Computed values

| Crystal | Space group | System | Method | Remark | Result |
|---|---|---|---|---|---|
| tetragonal MgHf2Pd9 | P4/mmm, tetragonal | neutral Pd vacancy defect (site 3 of 4), 24 atoms/cell | DFT-PBEsol | - | electronic DOS in a window of about ±0.4 eV centered on the Fermi energy 0.511 states/eV per atom |
| hexagonal Zr5Sn4 | P6_3/mcm, hexagonal | - | r2SCAN+SOC | - | electronic DOS in a window of about ±0.4 eV centered on the Fermi energy 0.552 states/eV per atom |
| hexagonal CaYPt4Sn2 | P-6m2, hexagonal | neutral Sn vacancy defect, 32 atoms/cell | DFT-r2SCAN | - | average outward relaxation of the first-neighbor shell around the defect -0.006 Å; max. displacement of host atoms 0.206 Å |
| tetragonal Ag2MnGeS4 | I-4, tetragonal | neutral Mn vacancy defect, 32 atoms per supercell, pure elements as reference | PET-OMat-S (machine-learned potential) | - | energy of formation 2.12 eV |
| hexagonal CoAl6Ge2 (10-10) | P-62m, hexagonal | 11.5 Å thick | SOGGA | - | electronic DOS in a window of about ±0.2 eV centered on the Fermi energy 0.361 states/eV per atom |
| rhombohedral Mg4PtSi2 (11-20) | R-3m, rhombohedral | 6.6 Å thick | optB88-vdW | doubtful: it includes the strain energy of another functional's geometry | surface energy γ 1.10 J/m^2 |
| rhombohedral ordered W1.5Mo1.5Al | R32, rhombohedral | neutral Mo vacancy defect, 32 atoms/cell | DFT-r2SCAN | - | average outward relaxation of the first-neighbor shell around the defect -0.007 Å; max. displacement of host atoms 0.088 Å |
| tetragonal HfGeO4 (hafnium germanate) | I4_1/amd, tetragonal | - | DFT-HSE06 | - | calculated largest energy gap near the Fermi level 6.289 eV; calculated ε(lowest unoccupied) − ε(highest occupied) 6.289 eV |
| BeAs2 | P21/c | neutral As vacancy (site 1 of 4), 48-atom cell, As-rich | SCAN+rVV10 | doubtful: it includes the strain energy of another functional's geometry | energy of formation 3.04 eV |
| rhombohedral Rh2Co4Pt (11-20) | R3m, rhombohedral | 5.2 Å thick | DFT-r2SCAN | - | surface energy γ 2.18 J/m^2 |
| tetragonal ordered Fe3Ge0.5Si0.5 | P4/mmm, tetragonal | neutral C interstitial, 32 atoms/cell | DFT-PBEsol | - | max. displacement of host atoms 0.097 Å |
| tetragonal Zn4O3S (100) | I-42m, tetragonal | 9.6 Å thick | BLYP | - | calculated direct band gap 0.343 eV |